At the PBEsol on HSE06 geometries level, B_Al-Be_Al in wurtzite AlN (charge 0, spin 1/2, about C1 symmetry, nucleus: N with 1 B at 1.60 Å and 2 Al at 1.95 to 1.96 Å, with the most spin) shows a ¹⁴N isotropic hyperfine coupling constant of 19.9 MHz, a ¹⁴N anisotropic hyperfine constant b (A∥ = a + 2b) of 31.7 MHz, a ¹⁴N nuclear quadrupole coupling constant of 4.18 MHz and a Voronoi atomic spin population ρ of 0.679 electrons.

According to DD-PBE0 on HSE06 geometries, Re on Ga's site in wurtzite GaN (P63mc) (charge +3, spin 1/2, about Cs symmetry, nucleus: N with 1 Re at 1.86 Å and 3 Ga at 2.06 to 2.14 Å, 1.86 Å from the atom with the most spin) has a ¹⁴N isotropic hyperfine coupling constant of -1.59 MHz, a ¹⁴N anisotropic hyperfine constant b (A∥ = a + 2b) of 2.73 MHz and a Voronoi atomic spin population ρ of 0.041 electrons.

At the DD-PBE0 on HSE06 geometries level, Si_B-V_N in cubic BN (charge -1, spin 1/2, about C1 symmetry, nucleus: N with 4 B at 1.55 to 1.58 Å, 1.55 Å from the atom with the most spin) shows a ¹⁴N isotropic hyperfine coupling constant of 10.7 MHz, a ¹⁴N anisotropic hyperfine constant b (A∥ = a + 2b) of 2.24 MHz and a Voronoi atomic spin population ρ of 0.036 electrons.